DFT results

Compound; Space group; Functional; Remark; Result
rhombohedral K₃Au₃As₂; R3̄m; HSE06; -; computed band gap 1.39 eV
monoclinic Co₂Ni₄Zn; C2/m; r²SCAN; -; ΔEf -0.03 eV atom⁻¹
InGaAl2S6; C2/c; r²SCAN; -; "energy above the convex hull 101 meV/atom; crystal binding energy relative to isolated atoms 3.94 eV atom⁻¹; ρ_calc 3.08 g/cc"
HoHS; P-6m2; r2SCAN shifted to the HSE06 gap; 4f levels left out; "computed absorption onset relative to the band gap 0.63 eV; direct absorption onset at α = 10 μm⁻¹ 4.02 eV; direct-transition absorption coefficient α(589 nm) 0.00 per μm; ideal PCE at 0.5 μm absorber thickness (direct transitions only) 3.1 %"
tetragonal Sc₄Ir₃Al; P4/mmm; r²SCAN; -; "Fermi-level density of states g(EF) in the presence of SOC 0.31 per eV per atom; cohesive energy including spin-orbit coupling 5.79 eV atom⁻¹"
C10H10CdCl4N2; C2/c; r2SCAN+rVV10; -; "minimum N–H interatomic distance 1.03 Å; minimum H–C interatomic distance 1.08 Å; dNN(C–C) 1.38 Å; minimum H–Cl interatomic distance 2.40 Å; minimum Cd–Cl interatomic distance 2.58 Å"
triclinic C₁₀H₈FeN₄O₂; P1̄; HSE06; -; computed band gap 2.58 eV
YBe2B4O8(BO3); Pna21; r²SCAN; -; "elastic stiffness constant C11 188 GPa; elastic stiffness constant C12 73.0 GPa; elastic stiffness constant C13 86.8 GPa; elastic stiffness constant C22 266 GPa; elastic stiffness constant C23 52.9 GPa; elastic stiffness constant C33 171 GPa"